First-principles data

r2SCAN+rVV10 gives a surface P atom (bonded to 3 In, and to Mo of the adsorbate; 0.3 Å below the adsorbate-free surface's top heavy atom) beside intact adsorbed MoF6 on clean InP(110) (adsorbate coverage of 0.68 per nm²) a smallest bonded P–In distance of 2.54 Å, a largest bonded P–In distance of 2.58 Å and a P(surface)-Mo(adsorbate) bond distance of 2.72 Å.